Calculated properties

Q: What does DFT (PBEsol) give for W3Mo3Ni2 (space group P4mm, tetragonal)?
A: The formation energy per atom is 0.13 eV/atom.

Task: estimate the rVV10 result for RhCu6Pt (space group P-6m2, hexagonal) (remark: doubtful: it includes the strain energy of another functional's geometry).
Answer: formation energy per atom 0.00 eV/atom

Task: estimate the r2SCAN meta-GGA result for Pd2Ni3B2 (space group C2/m, monoclinic).
Answer: formation energy per atom -0.23 eV/atom

Q: What does r2SCAN meta-GGA give for LaSc2ZnN (space group P4/mmm, tetragonal)?
A: The formation energy per atom is -0.86 eV/atom.

Task: estimate the r2SCAN-L result for Zr5Tl (space group P-62m) (remark: doubtful: it includes the strain energy of another functional's geometry).
Answer: formation energy per atom 0.00 eV/atom

Q: What does MACE-MPA-0 (machine-learned potential) give for Li4FeP2 (space group Immm, orthorhombic)?
A: The formation energy per atom is -0.22 eV/atom.

Q: What does HSE06 hybrid DFT give for Ta2RhTe6 (space group C2/m, monoclinic) (remark: doubtful: it includes the strain energy of another functional's geometry)?
A: The formation energy per atom is -0.44 eV/atom.

Q: What does r2SCAN+rVV10 give for Ge3Si8C (space group P3m1) (remark: doubtful: it includes the strain energy of another functional's geometry)?
A: The formation energy per atom is 0.22 eV/atom.

Q: What does PET-OMat-S (machine-learned potential) give for CoPt4Cu3 (space group I4/mmm, tetragonal)?
A: The formation energy per atom is -0.11 eV/atom.

Q: What does LAK give for BaNbSb2 (space group R-3m, rhombohedral) (remark: doubtful: it includes the strain energy of another functional's geometry)?
A: The formation energy per atom is -0.43 eV/atom.

Task: estimate the r2SCAN meta-GGA result for Al3Y3AgCuZn (space group P-6, hexagonal).
Answer: formation energy per atom -0.51 eV/atom

Q: What does DFT (PBEsol) give for Fe2Ga (space group P-3m1, trigonal)?
A: The formation energy per atom is -0.13 eV/atom.